Computed values

According to r2SCAN+rVV10, the (201) surface of BNO4 in Cc (remark: perhaps lowered by a distortion) has a surface energy of 0.4 J/m^2. According to r2SCAN, the (101) surface of BaMnO2 in I-42d (remark: may be polar) has a surface energy of 0.8 J/m^2. At the r2SCAN level, CoNi<sub>2</sub>Te<sub>2</sub> in R-3m shows a maximum on-site magnetic moment of 1.58 μ_B, a magnetization of 0.00 T and a Fermi-level spin polarization magnitude of 0.00 %. At the r2SCAN+rVV10 level, LaVP2 in Cmm2 (remark: the magnetic order is undecided) shows a net magnetic moment μ of 0.0 Bohr magnetons per atom. At the r2SCAN level, SnSi<sub>6</sub> in C2/m shows an average volume per atom of 22 Å³/atom. According to r2SCAN+rVV10, CrTeBr in I4<sub>1</sub>md has a formation energy of -0.7 eV per atom. According to r2SCAN, Mn3Al in Pm-3m has an average volume per atom of 14 Å³/atom. At the HSE06 level, monoclinic FeMoO3 in #12 shows a maximum on-site magnetic moment of 3.37 μ_B, a magnetization of 0.40 T and an energy by which FM order is favored over the best competing order of -110 meV per magnetic atom. At the r2SCAN+U level, Ru<sub>2</sub>CuO<sub>6</sub> in Immm shows a modulus of elasticity in shear of 104 GPa and an elastic modulus of 265 GPa. According to r2SCAN, the (11-23) Al<sub>6</sub>TeO<sub>12</sub> surface in R-3 has a surface energy of 1.7 J/m^2. According to r2SCAN, TiIn2Sn in I4/mmm (remark: the magnetic order is undecided) has a maximum on-site magnetic moment of 0.42 μ_B, a magnetization of 0.00 T, a Fermi-level spin polarization magnitude of 0.00 % and an energy by which FM order is favored over the best competing order of 0.0 meV per magnetic atom. According to spin-polarised G0W0@HSE06, Cu2Cd3O5 in C2/c has an E(lowest unoccupied d) − E<sub>CBM</sub> (G₀W₀/HSE06) of 1.76 eV.